First-principles data

Formula	Case	Theory	Remark	Result
otherwise bare Ge(001)-(2×1) strained +1.5% in plane	reaction SiH2Cl* → SiH2* + Cl* (decomposition of an adsorbed fragment; the group's Cl moves to a surface Ge atom that is three or more bonds from its site, and its Si atom bonds to a surface Ge atom that is two bonds from its site) at the two atoms of one dimer (Ge-SiH2Cl and Ge-Cl), slab model with a 2.64 nm² lateral cell	r²SCAN+rVV10	a state with two lone dangling bonds may have a lower, spin-polarized form	ZPE(final state) − ZPE(initial state) -0.02 eV
bare InAs(110)	etch step (*As)(*AsH)(*F)InF2 → the surface without it + InF3(g) (InF3 leaving; once the site has reacted with 3 HF), 1.57 nm² cell	r²SCAN+rVV10	-	ΔZPE for the step to the separated products -0.03 eV
otherwise H-covered Si(111)	reaction Br* + H* → HBr(g) (recombinative desorption) at two neighbouring top atoms (Si-Br and Si-H), 1.15 nm² cell	r²SCAN+rVV10	-	ΔZPE (reactants → separated products) -0.08 eV
hydroxylated rutile-phase SnO2(110) bearing 4.7 terminal and 4.7 bridging OH groups per nm²	reaction O-ZnMe* + H2O → O-Zn(OH)* + CH4 (co-reactant's ligand exchange; following O-H* + ZnMe2 → O-ZnMe* + CH4; the grafted Zn is bonded to one O and one OH of the surface), slab model with a 1.29 nm² lateral cell	r²SCAN+rVV10	other bonds change too; sensitive to the slab's thickness	zero-point vibrational energy (ZPVE) correction to the reaction energy between separated reactants and separated products 0.12 eV
amorphous TeO2	reaction Te-O + H2O → Te-OH + H-O of one molecule with one Te-O bond, at one 2.13 Å bond picked for a low transition state, with the attacked Te bonded to 4 O, and the leaving O to 2 Te at an angle of 112° to the bond	r²SCAN+rVV10	a learned potential made the glass	zero-point vibrational energy correction to the reaction energy (isolated molecule and bare glass as reactants) 0.11 eV
α-AlF3(01-12) with one added AlF3 unit	ligand transfer F* + TiCl4 → Cl* + TiFCl3, which hands Cl to the added Al atom (originally bonded to 5 F; already with 2 Cl in place of as many F), 1.92 nm² cell	r²SCAN+rVV10	other bonds change too; the product has a lower form	zero-point vibrational energy correction to the overall reaction energy, separated reactants to separated products -0.02 eV
α-cristobalite SiO2(101) with 4.9 single silanols per nm²	etch step (*O)3Si(OH) + HF(g) + NH3(g) → (*O)3SiF + H2O(g) + NH3(g) (HF replacing OH, with NH3 as the proton's relay), 1.63 nm² cell	r²SCAN+rVV10	-	zero-point vibrational energy correction to the overall reaction energy, separated reactants to separated products 0.01 eV
amorphous In2O3	reaction In-O + HBr → In-Br + H-O of one molecule with one In-O bond, at one 2.23 Å bond picked as typical, with the attacked In bonded to 6 O, and the leaving O to 4 In at angles of 101°, 103° and 114° to the bond	r²SCAN+rVV10	a learned potential made the glass; other bonds change too; the molecule falls apart with no barrier; the attacked bond doesn't fully break; the gap nearly closes, so one determinant may be unreliable	zero-point vibrational energy correction to the reaction energy (isolated molecule and bare glass as reactants) 0.17 eV
Si0.5Ge0.5(100)(2×1) with two Cl per dimer (one on each atom)	etch step (*Ge)(*Si)(*SiCl)GeCl + H(g) → (*Ge)(*Si)GeHCl + *SiCl• (H• breaking the Ge-Si dimer bond, from the Ge side), at a site with one Ge that starts bonded to Cl at 2.16, Si at 2.41, Si at 2.47 and Ge at 2.44 Å, whose 2.47 Å bond breaks, 1.22 nm² cell	r²SCAN+rVV10	one random arrangement of the alloy	ZPE correction to ΔE_rxn (product relative to separated reactants) 0.19 eV
amorphous phase of Hf2Si2O5N2	reaction Si-N + HCl → Si-Cl + H-N of one molecule with one Si-N bond, at one 1.78 Å bond picked for a low product and as typical, with the attacked Si bonded to 3 O and 1 N, and the leaving N to 3 Si at angles of 116° and 120° to the bond	r²SCAN+rVV10	a learned potential made the glass; the molecule falls apart with no barrier	zero-point vibrational energy correction to the reaction energy (isolated molecule and bare glass as reactants) 0.18 eV
a-Si2N2O (1.7 NH2 nm⁻², 3.4 OH nm⁻², 3.4 NH nm⁻²)	etch step (*O)SiF3 + HF(g) → *OH + SiF4(g) (HF breaking the last Si-O back bond, with a neighbouring group of the surface as the proton's relay; once the site has reacted with 2 HF; the site also has a dative bond to *NH2), reacting Si with initial Si–F 1.64, 1.64, 1.67 Å, Si–N 1.74 Å and Si–O 1.77 Å, 1.77 Å bond cleaved, 1.18 nm² supercell	r²SCAN+rVV10	its edge-sharing tetrahedra may be unusually reactive; one patch of a glass that a learned potential made; one site of one small amorphous model; other bonds change too; the reference surface relaxed to a lower form; the surface is metastable, as it has a lower form	zero-point contribution to ΔE_rxn from separated reactants to separated products 0.01 eV